We ran HSE06 hybrid DFT on the (11-20) surface of Mo3MnGa2C2 (P3m1) (4.5 Å film) (remark: doubtful: it includes the strain energy of another functional's geometry) and found that its surface energy σ is 2.1 J m⁻².
When the (11-20) facet of trigonal Hf₂VCN₂ (P3m1, No. 156) (9.4-Å-thick slab) is calculated with SG4 (remark: doubtful: it includes the strain energy of another functional's geometry), the surface energy σ is 3.1 J m⁻².
We ran HSE06 hybrid DFT on the (010) facet of monoclinic CsPdBr₃ (C2/m, No. 12) (10.7-Å-thick slab) and found that its surface energy σ is 0.0 J m⁻².
We ran r²SCAN+SOC on the (100) facet of tetragonal Ti₂Bi (I4/mmm, No. 139) (8.1-Å-thick slab) (remark: doubtful: the cells may differ in a second way, such as a distortion that only some of them made, so their differences needn't come from the stated change) and found that its surface energy σ is 1.3 J m⁻².
When the (010) surface of WGeAs (C2/m) (9.8 Å film) is calculated with GGA-PBEsol, the surface energy σ is 1.9 J m⁻².
When the (110) facet of tetragonal BaIr₈P₄ (I4/m, No. 87) (14.6-Å-thick slab) is calculated with HSEsol (remark: doubtful: it includes the strain energy of another functional's geometry), the surface energy σ is 2.2 J m⁻².
When the (111) surface of Ta2Co6B (Fm-3m) (4.2 Å film) is calculated with PBEsol+SOC, the surface energy σ is 2.8 J m⁻².
We ran r2SCAN meta-GGA on the (110) facet of tetragonal ScAlN₂ (P4/nmm, No. 129) (10.8-Å-thick slab) and found that its surface energy σ is 1.1 J m⁻².